First-principles data

When CoAl4 in R-3m is calculated with MEAM (force field), the lowest optical phonon at the zone centre (negative if imaginary) is 104.0 cm⁻¹. When a CaCN2(11-20) slab in R-3m (5.6 Å thick) is calculated with HSE06@PBE, the ionization potential is 4.92 eV.